Simulation summary

LaY3Sb2Se2 [Pm], -1.5% biaxial strain in the (100) plane by r2SCAN => volume 28 A^3/atom